DFT results

Calculations on BiO₅V (C2/c) with r2SCAN+D3(BJ) yield a lowest optical phonon at the zone centre (negative if imaginary) of 32.73 cm⁻¹, a mean electronic relative permittivity of 4.620 and a long-wavelength refractive index (mean over directions) of 2.150.